First-principles data

* amorphous oxide with a metal composition of In:Ga:Zn = 3:2:1, O atom (bonded to 2 In, 1 Ga and 1 Zn at 1.88 to 2.62 Å), melt-quench model no. 4, without defects: LAK on r2SCAN geometries (remark: such values missed their lab check; a learned potential made the glass) C_Q (e²qQ/h) of ¹⁷O 2.99 MHz
* amorphous InGaZnO4 (a-InGaZnO4), O atom (bonded to 3 In, 1 Ga and 1 Zn; 3.91 Å from the defect) at an O vacancy (charge +2; the missing O was bonded to 2 Ga and 1 Zn; nearest metals Zn at 2.1 Å, Ga at 2.4 Å, Zn at 2.9 Å, Ga at 2.9 Å and In at 3.1 Å): LAK on r2SCAN geometries (remark: such values missed their lab check; a learned potential made the glass) C_Q (e²qQ/h) of ¹⁷O 0.75 MHz
* a-In-Ga-O (cation ratio In:Ga = 2:1), O atom (bonded to 1 In and 1 Ga; to 2 In and 1 Ga without the defect; 1.51 Å from the defect) at interstitial H (charge +1; as a hydroxyl; nearest metals In at 2.3 Å, Ga at 2.4 Å, Ga at 2.7 Å, In at 3.0 Å and In at 3.2 Å): HSE06 on r2SCAN geometries (remark: such values missed their lab check; a learned potential made the glass) C_Q (e²qQ/h) of ¹⁷O -6.12 MHz
* a-In-Ga-O (cation ratio In:Ga = 1:2), O atom (bonded to 2 In and 2 Ga at 1.90 to 2.29 Å), melt-quench model no. 5, without defects: r2SCAN with semicore states (remark: such values missed their lab check; a learned potential made the glass; the sign means little, as η is near 1) C_Q (e²qQ/h) of ¹⁷O 3.18 MHz
* amorphous oxide with a metal composition of In:Ga:Zn = 2:3:1, O atom (bonded to 3 In and 1 Zn; 3.16 Å from the defect) at interstitial H (charge -1; as H on metal; nearest metals Ga at 1.6 Å, In at 2.0 Å, Zn at 3.0 Å, Ga at 3.1 Å and In at 3.5 Å): HSE06 on r2SCAN geometries (remark: such values missed their lab check; a learned potential made the glass; usually not the lowest form at this charge; includes a lasting rearrangement of the glass) C_Q (e²qQ/h) of ¹⁷O -1.51 MHz
* a-Ga-Zn-O (cation ratio Ga:Zn = 1:2), O atom (bonded to 4 Zn; 3.31 Å from the defect) at an O vacancy holding one H (charge +1; as H on metal; the missing O was bonded to 1 Ga and 2 Zn; nearest metals Ga at 1.8 Å, Zn at 1.9 Å, Zn at 2.4 Å, Zn at 3.3 Å and Zn at 3.4 Å): HSE06 on r2SCAN geometries (remark: such values missed their lab check; a learned potential made the glass) C_Q (e²qQ/h) of ¹⁷O -1.86 MHz
* amorphous In-Ga-Zn oxide (In:Ga:Zn = 1:3:2), O atom (bonded to 2 Ga and 1 Zn; 3.89 Å from the defect) at interstitial H (charge -1; as H on metal; nearest metals Ga at 1.6 Å, Zn at 2.3 Å, Zn at 2.4 Å, Ga at 2.7 Å and Zn at 3.1 Å): r²SCAN (remark: such values missed their lab check; a learned potential made the glass; usually not the lowest form at this charge) C_Q (e²qQ/h) of ¹⁷O 4.61 MHz, EFG asymmetry parameter η 0.42
* amorphous oxide with a metal composition of In:Ga:Zn = 1:4:1, O atom (bonded to 2 Ga and 1 Zn at 1.84 to 1.94 Å), melt-quench model no. 8, without defects: LAK on r2SCAN geometries (remark: such values missed their lab check; a learned potential made the glass) C_Q (e²qQ/h) of ¹⁷O 5.16 MHz